Computed values

We ran r2SCAN with semicore states on an In atom (bonded to 6 O at 2.10 to 2.34 Å) in amorphous indium gallium zinc oxide with an atomic ratio of In:Ga:Zn = 3:1:2 (quenched sample no. 3, free of defects) (remark: such values missed their lab check, which had only other elements; a learned potential made the glass; the sign means little, as η is near 1) and found that its quadrupole coupling C_Q of ¹¹⁵In is -257 MHz.
We ran RPBE on r2SCAN geometries on Na diffusion by exchange with a vacancy in titanium trialuminide [I4/mmm] (replacing aluminum, with an aluminum-site vacancy as its partner) (remark: not checked against measurements; an upper bound; activation energies built on it missed their lab check) and found that its migration barrier (within the (001) plane) is 0.96 eV, its upper bound on the migration barrier (in all three dimensions) is 1.39 eV and its top of the highest hop in which the guest moves (above the lowest guest-vacancy pair) is 0.17 eV.
When the Σ21 (4-21)[11-2] symmetric tilt grain boundary in rock-salt TiN is calculated with r²SCAN (remark: not checked against measurements), the work of separation is 2.84 J/m².
We ran r²SCAN on a Zn atom (bonded to 3 O and 1 H; to 4 O without the defect; 1.69 Å from the defect) at an O vacancy holding one H (charge -1; as H on metal; the missing O was bonded to 1 In and 3 Zn; nearest metals In at 1.9 Å, Zn at 1.9 Å, Zn at 2.3 Å, Zn at 2.4 Å and Zn at 3.6 Å) in In-Zn-O in the amorphous phase (In:Zn at. ratio 1:2) (remark: not checked against measurements; a learned potential made the glass; it may ionize in a larger cell; metals trap two of the electrons, and in HSE06 such forms are almost never as stable as charge +1; without the cell's charged background, about 0.2 eV higher per unit of positive charge; with the core hole its sign may differ) and found that its initial-state Zn 1s binding-energy shift (relative to its element's mean in the defect-free film) is 0.51 eV and its initial-state Zn 1s binding-energy shift (relative to the same atom without the defect) is 0.46 eV.
When thermal ALD of MoSi2 on Si-terminated tetragonal MoSi2(112) from MoI4, then Si2Cl6, then H2 (doses: 10 Pa for 2 s then 100 Pa for 10 s then 100 Pa for 10 s, with 5 s purges) is calculated with a mean-field microkinetic model on rev-vdW-DF2 (worse than guessing on published processes) (remark: this model missed its lab check; growth from the precursor alone may be false; no growth of MoSi2, with solid MoI2 favoured; that may be false, as this functional puts deposition too far uphill; not yet steady), the net Mo growth per cycle (100 °C) is 0.011 atoms/nm², the net Si growth per cycle (100 °C) is -0.011 atoms/nm², the net Mo growth per cycle (200 °C) is -0.0058 atoms/nm² and the net Si growth per cycle (200 °C) is 0.00 atoms/nm².
When C hopping between interstitial positions in periclase (magnesium oxide) (path: the lowest for long-range travel, charge +4) is calculated with r²SCAN (remark: not checked against measurements), the lowest principal value of the saddle's elastic dipole less the ground state's orientation average (positive if it expands the crystal) is -8.8 eV, the middle principal value of the saddle's elastic dipole less the ground state's orientation average (positive if it expands the crystal) is 5.3 eV and the highest principal value of the saddle's elastic dipole less the ground state's orientation average (positive if it expands the crystal) is 19.1 eV.
When the mean line of the regular N atoms inside the amorphous Si3N4 in a stack of layer of SiO$_{2}$ on top of Si$_{3}$N$_{4}$ is calculated with r2SCAN ΔSCF on HSE06 geometries (remark: one small model of the interface), the core-level N 1s binding energy (from the valence band maximum of amorphous Si3N4, calibrated to one measured line) is 396.47 eV.
We ran HSE06//r2SCAN+rVV10 on the removal of one surface atom as H2O(g) on β-Ga$_{2}$O$_{3}$ (010) facet (fluorinated, rearranged, F in terminal and bridging positions) after an areal HF uptake of 1.5 nm⁻² (cell area 1.37 nm²) (remark: not checked against measurements; a rebuilt layer, which a real surface needn't reach; an upper bound) and found that its removal energy (at the easiest site found, with any ligands taken from the surface) is 1.39 eV.
We ran RPBE//r2SCAN+rVV10 on the etch step (*Si)2(*SiCl)Si• + HBr(g) → (*Si)2(*SiCl)SiBr + H(g) (the dangling bond taking Br from HBr) on Cl-terminated Si(100)-(2×1), one Cl per dimer atom (cell area 1.18 nm²) (remark: not checked against measurements) and found that its adsorption energy before reaction (negative if bound) is 0.06 eV, its reaction energy (from the separated reactants to the separated products) is 0.72 eV, its reaction energy (from the separated reactants to the adsorbed products, before desorption) is 0.79 eV and its desorption energy of the gaseous product is -0.07 eV.
When the jump of one solute Ge atom into a neighboring Au vacancy in Au [Fm-3m] (2.92 Å jump with fractional vector 0, 0.5, 0.5) is calculated with r2SCAN + a wind-force scattering model (remark: this method missed its lab check), the electron-wind coefficient K, the wind's effective charge times the resistivity (negative if pushed along the electron flow) (current along the jump) is -393 μΩ cm.
We ran r2SCAN+rVV10 on a single Co adatom on one layer of pseudomorphic Al on Ru(0001) (remark: not checked against measurements; functionals disagree on its spin; the added element's arrangement is assumed) and found that its hopping diffusion barrier in the easiest direction is 0.254 eV.
We ran r2SCAN with semicore states on a Ga atom (bonded to 4 O at 1.84 to 1.89 Å) in amorphous indium gallium zinc oxide with an atomic ratio of In:Ga:Zn = 1:2:1 (quenched sample no. 3, free of defects) (remark: such values missed their lab check; a learned potential made the glass) and found that its quadrupole coupling C_Q of ⁷¹Ga is -9.9 MHz.
We ran harmonic transition-state theory on optB88-vdW//rev-vdW-DF2 on the reaction TiI4* + SiH3* → TiI3* + SiH3I* on Si-terminated C49-TiSi2(021) (axes a < c < b) (remark: the same calculation in rev-vdW-DF2 missed its lab check on barriers; the surface itself rearranges; further bonds break past the saddle) and found that its log10 of the forward rate constant in s⁻¹ (200 °C, per site at unit coverages) is -4.2, its log10 of the forward rate constant in s⁻¹ (300 °C, per site at unit coverages) is -1.3, its log10 of the forward rate constant in s⁻¹ (400 °C, per site at unit coverages) is 0.7 and its log10 of the backward rate constant in s⁻¹ (300 °C, per site at unit coverages) is 6.7.
We ran harmonic transition-state theory on r2SCAN+rVV10//rev-vdW-DF2 on the reaction Ta(HCl)N* → TaN* + HCl* on N-terminated ε-TaN(10-11) (remark: the same calculation in rev-vdW-DF2 missed its lab check on barriers; freeing the products takes more than this barrier; only an estimate, as no saddle converged; a reactant or product has no intact minimum) and found that its log10 of the forward rate constant in s⁻¹ (200 °C) is 11.6, its log10 of the forward rate constant in s⁻¹ (300 °C) is 11.9 and its log10 of the forward rate constant in s⁻¹ (400 °C) is 12.0.
We ran PBEsol ΔSCF on r2SCAN+rVV10 geometries on a Cl atom (bonded to Mo, and to Rh of the surface) of intact adsorbed MoO2Cl2 on pristine Rh(111) (1.01 nm⁻² coverage) (remark: not checked against measurements; at best metastable, as a reacted form is lower) and found that its core-level Cl 2p3/2 binding-energy shift (relative to Cl bonded to Mo in gaseous MoO2Cl2, after adding the adsorbate-free surface's work function) is -2.64 eV.
When the gas-phase reaction Co(acac)(cod) → Co(acac) + cod (acac: acetylacetonato, cod: 1,5-cyclooctadiene) is calculated with a collision-limit estimate on r2SCAN-D4//PBE0-D3(BJ) (remark: not checked against measurements; the functionals disagree widely; a ground state's spin is unsure), the log10 of an upper bound on the high-pressure rate constant in s⁻¹ (200 °C) is -7.5, the log10 of an upper bound on the high-pressure rate constant in s⁻¹ (300 °C) is -2.8 and the log10 of an upper bound on the high-pressure rate constant in s⁻¹ (400 °C) is 0.5.
When Al_Zr–V_O complex at the 180° (100) domain wall in orthorhombic Pca2_1 ZrO$_{2}$ (with the tetragonal pattern reversed and the polar layers in register, charge +1, defect at (0, 0, 0) and (0.25, -0.25, -0.25) of the non-polar parent's cell, 3-fold O site, one defect per 51 Å² of wall, wall moving with oxygen crossing the cation plane) is calculated with LDA on r2SCAN+rVV10 geometries (remark: not checked against measurements), the barrier for the same area of wall without the defect is 0.103 eV.
We ran r²SCAN on an interstitial Al in organosilicate glass (SiCOH) with CH$_{2}$ making up a quarter of the inter-silicon bridges (charge state q = +1, arithmetic mean over cells) (remark: the glass is a bond-switching model) and found that its Bader charge of Al (at the start of migration) is 2.43 e, its net spin moment (at the start of migration) is 0 μB, its distance from Al to its nearest atom (at the start of migration) is 1.57 Å and its strain energy of the glass (at the start of migration) is 5.94 eV.
We ran RPBE//rev-vdW-DF2 on CH$_{3}$NCH adsorbed on the Si-terminated CoSi$_{2}$(111) surface precovered with 13.5 Si atoms/nm² (A = 1.12 nm²) (remark: the same calculation in rev-vdW-DF2 missed its lab check on clean surfaces; the surface itself rearranges) and found that its formation energy (against CH4(g), NH3(g) and H2(g)) is 3.08 eV and its change in adsorption energy from the clean surface (positive if weaker) is 0.27 eV.
We ran r²SCAN on Al on Y's site next to interstitial H in cubic Y2O3 [Ia-3] (in its lowest form at each charge) (remark: the pair may not be bound; not checked against measurements) and found that its relaxation volume (charge -1, Fermi level at the valence band top) is -11.9 Å³, its relaxation volume (charge -1, Fermi level at the conduction band bottom) is -16.3 Å³, its slope of the formation energy with tensile biaxial strain in the (001) plane (charge -1, Fermi level at the valence band top, minimum over orientations) is 86 meV/%, its slope of the formation energy with tensile biaxial strain in the (001) plane (charge -1, Fermi level at the valence band top, maximum over orientations) is 126 meV/%, its slope of the formation energy with tensile strain under uniaxial stress along [110] (charge -1, Fermi level at the valence band top, minimum over orientations) is 23 meV/% and its slope of the formation energy with tensile strain under uniaxial stress along [110] (charge -1, Fermi level at the valence band top, maximum over orientations) is 79 meV/%.
We ran B2GP-PLYP-D3(BJ)//ωB97X-D3(BJ) on the gas-phase dissociative electron attachment e⁻ + ZnEt(iPr) → Zn(iPr)⁻ + C2H5 (remark: not checked against measurements) and found that its thermochemical threshold energy at 0 K is 1.91 eV.
When the aqueous cleavage of the Ti-N bond of Ti(NH2)3-NHTi(NH2)3 (a cluster model of a nitrogen-rich nitride of Ti) by HF2⁻ (plus 3 explicit H2O, etchant conc. 1 M, route beginning with attachment of the incoming group to the metal) is calculated with LC-ωPBE-D3(BJ)/SMD//B3LYP-D4 (remark: this method missed its lab check; includes the metal's uptake of water; the metal may hold too few waters; forms with a further bridge, which can be much lower, were left out), the Gibbs energy of the reactant complex relative to the separated reactants (25 °C) is -372.9 kJ/mol, the Gibbs energy of the first transition state relative to the separated reactants (Ti-F forms, 25 °C) is -352.3 kJ/mol, the Gibbs energy of the intermediate relative to the separated reactants (with the bond whole and a new group other than water on the metal, 25 °C) is -391.0 kJ/mol, the Gibbs energy of the second transition state relative to the separated reactants (Ti-N breaks, 25 °C) is -354.0 kJ/mol and the Gibbs energy of the product complex relative to the separated reactants (25 °C) is -416.1 kJ/mol.
We ran ωB97X-D3(BJ) on the activated complex in the gas-phase reaction between MoCl$_{5}$ and Si(OH)(OSiH$_{3}$)$_{3}$ yielding Mo(OH)Cl$_{4}$ and SiCl(OSiH$_{3}$)$_{3}$ (doublet path; second reactant: a molecular model of a lone silanol; surface modeled: silica) and found that its magnitude of the imaginary frequency is 72 cm-1, its total Hirshfeld charge on the first reactant's atoms is 0.09 e and its net spin population on the first reactant's atoms is 0.99.
We ran r2SCAN+rVV10//rev-vdW-DF2 on the decomposition of adsorbed IrCl to Ir and Cl adatoms on Ir(111) precovered with 5.8 × 10¹⁴ I atoms/cm² (A = 1.03 nm²) (remark: this method puts whole depositions too far uphill) and found that its reaction energy (each species adsorbed separately) is -0.33 eV.
We ran r²SCAN on the Σ3 [1$\bar{1}$0] (22$\bar{1}$)_1/(001)_2 asymmetric tilt boundary in a bcc Mo bicrystal (remark: this method missed its lab check) and found that its grain boundary energy is 1.408 J/m² and its excess volume per area is 0.16 Å.
When 3C-SiC (F-43m) with Al on 6.25% of the Si sites (3.0×10²¹ cm⁻³) (periodic array of neutral dopants, at the undoped r2SCAN lattice) is calculated with r²SCAN (remark: not checked against measurements), the mean linear lattice strain if the cell were freed is 0.350 %, the linear lattice strain per dopant density is 1.16 Å³ and the calculated change in the band gap from the dopants' lattice strain alone is 0.007 eV.
When hydroxyl-terminated monoclinic-phase HfO$_{2}$($\bar{1}$11) carrying 2.3 singly coordinated and 2.3 bridging OH groups per nm², after 0.8 OH groups per nm² were each replaced by one F (cell area 1.31 nm²) is calculated with HSE06//r2SCAN+rVV10, the highest occupied level of the slab's upper half (relative to vacuum) is -7.51 eV and the lowest unoccupied level of the slab's upper half (relative to vacuum) is -1.62 eV.
When an O atom (bonded to 2 Zr at 2.05 to 2.10 Å and 1 Hf at 2.10 Å; 2.9 Å from the defect's centre; 3.6 Å into the orthorhombic Hf0.5Zr0.5O2 from the electrode's outer plane that the polarization points away from) at an O vacancy (1.3 Å outside the electrode's outer plane that the polarization points away from) in a stack of TiN(111)–orthorhombic Hf$_{0.5}$Zr$_{0.5}$O$_{2}$–TiN(111) sandwich structure with its oxygen content raised by 5.6 atoms/nm² is calculated with r2SCAN ΔSCF (remark: atoms' shifts narrowly missed their lab check; one small model of the interface; the oxide has a head-to-head domain wall; the oxide's binding energies are probably too high), the core-level O 1s binding energy (from the Fermi level, calibrated to one measured line) is 531.29 eV.
When the reaction AlH3(N(CH3)3)* → AlH2(N(CH3)3)* + H* on Al-terminated θ-CuAl2(001) precovered with 1.1 acac per nm² (1.83 nm² cell, acac: acetylacetonate) is calculated with rev-vdW-DF2, the Al-H distance in the transition state (breaking bond) is 2.63 Å, the magnitude of the transition state's imaginary frequency (rigid slab) is 182 cm-1, the net Bader charge on the adsorbate in the transition state is -0.97 e and the zero-point correction to the forward barrier is -0.07 eV.
When the vacancy–P complex (VSi–PSi) in zinc blende SiGe (chemically ordered alloy, defect charge 0, total spin 1/2, approximate point group C1) is calculated with HSE (remark: the ground state is unsure), the net spin on all the Ge atoms is 0.68 electrons, the net spin on all the P atoms is 0.00 electrons and the net spin on all the Si atoms is 0.32 electrons.
We ran B2GP-PLYP-D3(BJ)//ωB97X-D3(BJ) on the vapor-phase elimination of atomic F from TaH$_{2}$F to give TaH$_{2}$ (remark: not checked against measurements; a ground state's spin is unsure) and found that its bond dissociation energy at 0 K is 6.92 eV.
When the third intermediate in the aqueous cleavage of the Zr-O bond of Zr(OH)3-OZr(OH)3 (a cluster model of ZrO2) by HF2⁻ with NH4⁺ (3 further explicit waters, etchant at 1 mol/L, its parts already together, a path on which the metal first binds the new group; at this point: with the bond whole and a new group other than water on the metal) is calculated with ωB97M-V/SMD//B3LYP-D4, the Zr-O Wiberg bond order (bond to the leaving group) is 0.41, the intrinsic atomic orbital charge on the central Zr is 1.78 e and the intrinsic atomic orbital charge on the leaving O is -0.83 e.